First-principles data

Compound; Space group; System; Theory; Remark; Substitution energy E_sub [eV]
Ag2CdGeS4; Pna21, No. 33; substitutional Pb on the Ge site, 1 in 4; SG4; doubtful: it includes the strain energy of another functional's geometry; 1.26
Rb3MgH5; I4/mcm, No. 140; substitutional Sb on the Mg site, 1 in 4; DFT-PBEsol; -; 2.41